According to r2SCAN+rVV10, La2TeS2 (No. 164) has a band centre from the valence band top (filled shells, Te 5p) of -1.32 eV, an electrons per atom (filled shells, S 3p) of 4.7 and a band centre from the valence band top (filled shells, S 3p) of -2.11 eV.

At the r2SCAN+rVV10 level, CrSiTe3 (R-3) shows a band centre from the valence band top (filled shells, Te 5p) of -2.57 eV.

According to r2SCAN, Al2CTe (No. 122) has a band centre from the valence band top (filled shells, Te 5p) of -2.62 eV.

According to r2SCAN+rVV10, BaInBi (No. 62) has a band centre from the valence band top (filled shells, Bi 6s) of -10.79 eV, an electrons per atom (filled shells, Bi 6p) of 4.0 and a band centre from the valence band top (filled shells, Bi 6p) of -2.15 eV.

According to r2SCAN+rVV10, Cm2BrCl5 (No. 6) has a band centre from the valence band top (filled shells, Cl 3p) of -1.86 eV.

At the r2SCAN+rVV10 level, RbLiCe2Se4 (No. 63) shows a band centre from the valence band top (filled shells, Se 4p) of -2.64 eV.

At the r2SCAN+rVV10 level, Cs3US4 (No. 65) shows a band centre from the valence band top (filled shells, S 3p) of -1.56 eV.

At the r2SCAN+rVV10 level, SnH2I2 (No. 12) shows a band centre from the valence band top (filled shells, I 5p) of -2.03 eV.

At the r2SCAN+rVV10 level, Cs2SnSeS2 (No. 12) shows a band centre from the valence band top (filled shells, Se 4p) of -0.77 eV, an electrons per atom (filled shells, S 3p) of 4.9 and a band centre from the valence band top (filled shells, S 3p) of -1.52 eV.

According to r2SCAN+rVV10, Ge3SeS2 (No. 11) has a band centre from the valence band top (filled shells, S 3p) of -3.80 eV.

According to r2SCAN, ZnInGaSeS3 (No. 1) has a band centre from the valence band top (filled shells, Ga 4s) of -7.32 eV, an electrons per atom (filled shells, Ga 4p) of 1.7, an electrons per atom (filled shells, Se 4p) of 4.6, a band centre from the valence band top (filled shells, Se 4p) of -1.88 eV, an electrons per atom (filled shells, S 3p) of 4.8 and a band centre from the valence band top (filled shells, S 3p) of -2.26 eV.

At the r2SCAN+rVV10 level, KTl2I3 (No. 71) shows a band centre from the valence band top (filled shells, I 5p) of -1.51 eV.

At the r2SCAN+rVV10 level, CsTl3In2I6 (C2/m) shows a band centre from the valence band top (filled shells, In 5s) of -2.86 eV, an electrons per atom (filled shells, In 5p) of 0.9, an electrons per atom (filled shells, I 5p) of 5.3 and a band centre from the valence band top (filled shells, I 5p) of -1.97 eV.

At the r2SCAN+rVV10 level, Y2ScIn3Se6 (No. 12) shows a band centre from the valence band top (filled shells, Se 4p) of -3.49 eV.

At the r2SCAN level, BaLuCuS3 (No. 63) shows a band centre from the valence band top (filled shells, Cu 3d) of -1.87 eV, an electrons per atom (filled shells, S 3p) of 5.0 and a band centre from the valence band top (filled shells, S 3p) of -3.01 eV.

At the r2SCAN+rVV10 level, TlCuHgSe2 (No. 13) shows a band centre from the valence band top (filled shells, Hg 5d) of -7.37 eV, an electrons per atom (filled shells, Se 4p) of 4.8 and a band centre from the valence band top (filled shells, Se 4p) of -3.09 eV.

At the r2SCAN+U level, Rb2NpCl8 (No. 12) shows a band centre from the valence band top (filled shells, Cl 3p) of -1.58 eV.

According to r2SCAN+U+rVV10, Tl2Mn3Cl8 (No. 12) has a band centre from the valence band top (filled shells, Cl 3p) of -2.51 eV.

According to r2SCAN, Cu3PSe3S (Cm) has a band centre from the valence band top (filled shells, S 3p) of -4.86 eV.

According to r2SCAN+U, K2BaUI8 (No. 10) has a band centre from the valence band top (filled shells, U 5f) of -1.09 eV, an electrons per atom (filled shells, I 5p) of 5.5 and a band centre from the valence band top (filled shells, I 5p) of -1.21 eV.

According to r2SCAN+rVV10, NaAg2AsCl6 (No. 146) has a band centre from the valence band top (filled shells, Cl 3p) of -2.66 eV.

According to r2SCAN+rVV10, Mn2Ga2S5 (No. 164) has a band centre from the valence band top (filled shells, S 3p) of -3.90 eV.

According to r2SCAN+rVV10, Ba2FePaS5 (No. 36) has a band centre from the valence band top (filled shells, Pa 5f) of -1.87 eV, an electrons per atom (filled shells, S 3p) of 4.9 and a band centre from the valence band top (filled shells, S 3p) of -3.22 eV.

According to r2SCAN+rVV10, PtGe2Te2S2 (No. 12) has a band centre from the valence band top (filled shells, Te 5s) of -11.56 eV, an electrons per atom (filled shells, Te 5p) of 3.9, a band centre from the valence band top (filled shells, Te 5p) of -3.44 eV, an electrons per atom (filled shells, S 3p) of 4.5 and a band centre from the valence band top (filled shells, S 3p) of -3.01 eV.